Simulation summary

| Compound | Symmetry | Case | Theory | Result | measured |
|---|---|---|---|---|---|
| lithium niobium oxide Li₃Nb₆O₁₁ | No. 164 | - | r2SCAN meta-GGA | net magnetic moment μ 0.15 Bohr magnetons per atom | - |
| uranium tin boride U₇Sn₂B₁₀ | No. 164 | - | GGA-PBE | ρ 12.94 g/cm^3; E_compound − E_competing phases 13 meV per atom; cohesive energy 6.41 eV/atom; N(EF) 1.03 per eV per atom | - |
| SbBO₃ | No. 198 | - | GGA-PBE | volume per atom 25.8 Å³/atom | - |
| lanthanum chromium oxide LaCrO₃ | No. 167 | transition: Néel | r2SCAN+U fit to orders, Monte Carlo | T_N (fit to magnetic configurations) 185 K | LaCrO3 (Pnma): Néel temperature 282 K (Cr sublattice ordering) |